[DD-r2SCANH] NaC9H7O7 in P-1, uniaxially strained by -1.5% along [001]: computed minimum vertical band gap = 6.306 eV